crystal	space group	case	theory	result
CrNbSe5(100) surface	P2_1/m, No. 11	Se termination above Se and Se	r2SCAN+rVV10	cleavage energy E_cl 28.9 meV/Å²; isotropic part of the surface stress tensor (positive for tension) 0.4 N/m
SrIrSi(001) surface	P4/nmm, No. 129	Sr termination above Si	r2SCAN+rVV10	cleavage energy E_cl 52.2 meV/Å²; isotropic part of the surface stress tensor (positive for tension) 0.2 N/m
CuP10(011) surface	P-1, No. 2	P termination above 3 P	r2SCAN+rVV10	cleavage energy E_cl 20.4 meV/Å²; isotropic part of the surface stress tensor (positive for tension) 0.1 N/m
C12H10N2O4SZn(010) surface	C2/c, No. 15	2 O termination above S, 2 O, a half-occupied layer of H, Zn, C2H2, C2N2 and C4H2	r2SCAN+rVV10	cleavage energy E_cl 54.6 meV/Å²; energy of occupied surface states above the valence band maximum 1.92 eV; isotropic part of the surface stress tensor (positive for tension) -0.3 N/m
PbF4 (lead(IV) fluoride)	I4/mmm, No. 139	(001) face, F termination above PbF2	r2SCAN+rVV10	cleavage energy E_cl 29.7 meV/Å²; isotropic part of the surface stress tensor (positive for tension) -0.4 N/m
WO(SO4)2(100) surface	P2_1/c, No. 14	O termination above O	r2SCAN+rVV10	cleavage energy E_cl 15.8 meV/Å²; isotropic part of the surface stress tensor (positive for tension) 0.0 N/m
As2Te2Se(0001) surface	R-3m, No. 166	Te termination above As	r2SCAN+rVV10	cleavage energy E_cl 21.9 meV/Å²; isotropic part of the surface stress tensor (positive for tension) 0.2 N/m
EuUI6	C2/c	(001) surface, ending in 3 I over EuU	r2SCAN+rVV10	cleavage energy E_cl 11.0 meV/Å²; isotropic part of the surface stress tensor (positive for tension) 0.0 N/m
RuOF2(001) surface	Immm, No. 71	F termination above RuO	r2SCAN+rVV10	cleavage energy E_cl 24.8 meV/Å²; isotropic part of the surface stress tensor (positive for tension) 0.0 N/m
Ba2N (dibarium nitride)	R-3m, No. 166	(0001) face, Ba termination above N	r2SCAN+rVV10	cleavage energy E_cl 48.1 meV/Å²; isotropic part of the surface stress tensor (positive for tension) 0.2 N/m
AlOCl (aluminum chloride oxide)	Pmmn, No. 59	(001) face, Cl termination above Al	r2SCAN+rVV10	cleavage energy E_cl 15.6 meV/Å²; isotropic part of the surface stress tensor (positive for tension) 0.0 N/m
mackinawite (iron monosulfide)	P4/nmm, No. 129	(001) face, S termination above 2 Fe	r2SCAN+rVV10	cleavage energy E_cl 22.9 meV/Å²; isotropic part of the surface stress tensor (positive for tension) 0.2 N/m
AsTeSe4(100) surface	C2/m, No. 12	2 Se termination above AsTe	r2SCAN+rVV10	cleavage energy E_cl 23.9 meV/Å²; isotropic part of the surface stress tensor (positive for tension) 0.2 N/m
MnTi2S6	P-3m1	(0001) surface, ending in S over Ti, S, S and Mn	r2SCAN+rVV10	cleavage energy E_cl 23.3 meV/Å²; isotropic part of the surface stress tensor (positive for tension) 0.0 N/m
Pb6O4(BO3)(NO3)	Pmmn	(001) surface, ending in 2 O over N	r2SCAN+rVV10	cleavage energy E_cl 28.7 meV/Å²; isotropic part of the surface stress tensor (positive for tension) -0.1 N/m
InTe (indium(II) telluride)	P6_3/mmc, No. 194	(0001) face, Te termination above In	r2SCAN+rVV10	cleavage energy E_cl 15.0 meV/Å²; isotropic part of the surface stress tensor (positive for tension) 0.0 N/m
1T-zirconium disulphide(0001) surface	P-3m1, No. 164	S termination above Zr	r2SCAN+rVV10	cleavage energy E_cl 19.1 meV/Å²; isotropic part of the surface stress tensor (positive for tension) -0.1 N/m
SrSe2F10(100) surface	C2/c, No. 15	F termination above F and Se	r2SCAN+rVV10	cleavage energy E_cl 22.8 meV/Å²; isotropic part of the surface stress tensor (positive for tension) 0.0 N/m
Fe3GeTe2	P63/mmc	(0001) surface, ending in Te over Fe	r2SCAN+rVV10	cleavage energy E_cl 27.1 meV/Å²; isotropic part of the surface stress tensor (positive for tension) 0.1 N/m
Bi(TeO3)I(100) surface	P2_1/c, No. 14	I termination above Te	r2SCAN+rVV10	cleavage energy E_cl 20.8 meV/Å²; isotropic part of the surface stress tensor (positive for tension) 0.1 N/m
LiBH4·H2O	P21/c	(100) surface, ending in H over H and H	r2SCAN+rVV10	cleavage energy E_cl 19.9 meV/Å²; isotropic part of the surface stress tensor (positive for tension) 0.1 N/m
AgScP2Se6	P-31c	(0001) surface, ending in 3 Se over P	r2SCAN+rVV10	cleavage energy E_cl 17.8 meV/Å²; isotropic part of the surface stress tensor (positive for tension) 0.0 N/m
SnO (tin(II) oxide)	Pmn2_1, No. 31	(010) face, Sn termination above O	r2SCAN+rVV10	cleavage energy E_cl 24.2 meV/Å²; isotropic part of the surface stress tensor (positive for tension) -0.1 N/m